{"compound": "CoRh3", "space_group": "Pm-3m", "method": "r2SCAN meta-GGA", "mass per unit volume [g/cm³]": 11.5}
{"compound": "Ba2Au7Al", "space_group": "P-4m2", "method": "r2SCAN meta-GGA", "mass per unit volume [g/cm³]": 11.6}